Compound; Space group; Functional; Orbital moments (spins along [1 0.18 −0.33], Fe) [μB]; Orbital moments (spins along [1 0.18 −0.33], Pt) [μB]; Orbital moments (spins along [−0.14 1 0.29], Fe) [μB]; Orbital moments (spins along [−0.14 1 0.29], Pt) [μB]
triclinic PtNi3Fe; P-1, #2; r²SCAN with spin–orbit coupling; 0.062; 0.099; 0.058; 0.100